Computed values

Within HSE06, substitutional F at the O site in amorphous InGaZnO4 quenched at 270 K/ps (O position, pre-defect bond distances (Å): 1.84 (Ga), 1.98 (Zn), 2.15 (Zn), 2.20 (In)) (remark: a learned potential made the glass; not checked against measurements; one site in one model) is found to have a Fermi level, counted upwards from the conduction band minimum, at which the ion takes two electrons and parts into a neutral O vacancy and a distant ion (charge +1) of 0.49 eV.